DFT results

orthorhombic CSi4 [Imm2, No. 44]; DFT-r2SCAN; atomic volume: 15.6 Å³/atom
tetragonal V3MoC4 [I4/mmm, No. 139]; DFT-PBEsol; lowest optical-branch frequency at the BZ center (negative for an imaginary mode): 216.3 cm-1
tetragonal Mn5ZnGa4 [P4/mmm, No. 123]; DFT-PBEsol; density of states within about 0.2 eV of the Fermi energy: 0.536 states/eV per atom; spin polarisation near the Fermi level: -32.76 %; highest spin moment of any atom: 2.566 μ_B
SnZnO2 [P21/m], at 15 GPa; rev-vdW-DF2 (remark: doubtful); computed minimum direct energy gap: 0.898 eV